{"formula": "clean (100) surface of TiN", "case": "reaction Ru(EtCp)(NC4H4) → Ru(EtCp)* + NC4H4* (Ru(EtCp)(NC4H4) = (ethylcyclopentadienyl)(pyrrolyl)ruthenium) at a full inhibitor layer of acetic acid (bound by AcOH → C2H3O2* + ½ H2; 5.6 per nm²), supercell area of 1.78 nm²", "xc": "optB88-vdW//r²SCAN+rVV10", "remark": "not checked against measurements; a surface atom is drawn up, over an unknown barrier; from a constrained structure, not a true saddle; its electronic state is in doubt; the inhibitors move aside, over an unknown barrier", "ETS relative to the separated reactants [eV]": 5.11, "activation energy from the adsorbed state [eV]": 5.84, "shift of the transition-state energy by the inhibitor, inhibited less uninhibited surface, each at its best site [eV]": 5.70}
{"formula": "amorphous SiO2 bearing 4.1 fluorine atoms per square nanometer", "case": "MoOCl4 adsorbed, supercell area 1.45 nm², p_gas = 10 Pa", "xc": "transition-state theory on ωB97M-V//r²SCAN+rVV10", "remark": "not checked against measurements; one patch of a glass that a learned potential made; the slab has a lower form", "lg θeq for molecular adsorption at 250 °C, with no reactions considered": -6.4}
{"formula": "bare W(110)", "case": "reaction Al(iBu)3 → Al(iBu)2* + iBu* (Al(iBu)3 = triisobutylaluminium) at a full inhibitor layer of (dimethylamino)trimethylsilane (bound by SiMe3(NMe2) → SiC5H14N* + ½ H2; 2.0 per nm²), 1.48 nm² cell, gas at 10 Pa", "xc": "transition-state theory on r²SCAN+rVV10", "remark": "not checked against measurements; from a constrained structure, not a true saddle; the inhibitors move aside, over an unknown barrier; the product can fall back, so it assumes a further step that takes 1 s; with estimated vibrations", "log10 of the site-normalised net rate (s⁻¹) at 150 °C, parallel reactions not considered": -22.3, "log10 of the site-normalised net rate (s⁻¹) at 250 °C, parallel reactions not considered": -21.2, "log10 of the site-normalised net rate (s⁻¹) at 350 °C, parallel reactions not considered": -20.4}
{"formula": "amorphous HfO2 with 6.7 OH/nm²", "case": "tetrakis(dimethylamido)hafnium adsorbed on a full inhibitor layer of 1-hexyne (bound by BuCCH + OH* → C6H9* + H2O; 5.0 per nm²), less one molecule per cell,, supercell area of 1.19 nm²", "xc": "HSE06-D3(BJ)//r²SCAN+rVV10", "remark": "not checked against measurements; one patch of a glass that a learned potential made", "non-dissociative adsorption energy (negative if bound) [eV]": -0.83}
{"formula": "bare Ru(0001) surface", "case": "reaction Ru(tmm)(CO)3 → C7H5O3Ru* + H* (by C-H scission; Ru(tmm)(CO)3 = tricarbonyl(trimethylenemethane)ruthenium) at a full inhibitor layer of benzenethiol (bound by PhSH → C6H5S* + ½ H2; 1.9 per nm²), supercell area of 1.57 nm²", "xc": "r²SCAN+rVV10", "remark": "not checked against measurements; the inhibitors move aside, over an unknown barrier; the top may be a constrained point on the way into the layer", "ETS relative to the separated reactants [eV]": 0.55, "activation energy from the adsorbed state [eV]": 1.19, "shift of the transition-state energy by the inhibitor, inhibited less uninhibited surface, each at its best site [eV]": 4.18}
{"formula": "bare Cu(111)", "case": "reaction [C6H6N]* + Hf(MeCp)2Me2 → Me* + [C6H6N]Hf(MeCp)2Me (Hf(MeCp)2Me2 = dimethylbis(methylcyclopentadienyl)hafnium) at a full inhibitor layer of aniline (bound by aniline → C6H6N* + ½ H2; 5.4 per nm²), 1.48 nm² cell", "xc": "r²SCAN+rVV10", "remark": "not checked against measurements; a surface atom is drawn up, over an unknown barrier; the separated products may be too high", "overall reaction energy, separated reactants to separated products [eV]": 2.35}
{"formula": "hydroxylated wurtzite ZnO(0001) (5.6 bridging OH/nm²)", "case": "reaction [C6H6N]* + Ru(EtCp)2 → EtCp* + [C6H6N]Ru(EtCp) (Ru(EtCp)2 = bis(ethylcyclopentadienyl)ruthenium) at a full inhibitor layer of aniline (bound by aniline + OH* → C6H6N* + H2O; 4.9 per nm²), supercell area of 1.44 nm²", "xc": "HSE06-D3(BJ)//r²SCAN+rVV10", "remark": "not checked against measurements; a surface atom is drawn up, over an unknown barrier; from a constrained structure, not a true saddle; the polar slab has an unscreened field", "ETS relative to the separated reactants [eV]": 5.42, "activation energy from the adsorbed state [eV]": 6.23}